Calculations on an O atom (bonded to 1 In and 2 Ga; 3.16 Å from the defect) at interstitial H (charge +1; as a hydroxyl; nearest metals In at 2.4 Å, In at 2.6 Å, In at 2.7 Å, In at 2.7 Å and Ga at 2.9 Å) in a-InGaO (In:Ga = 2:1) with r2SCAN (remark: such values missed their lab check; a learned potential made the glass) yield a ¹⁷O NMR quadrupolar coupling parameter C_Q of 4.67 MHz and an electric-field-gradient (EFG) asymmetry η of 0.17.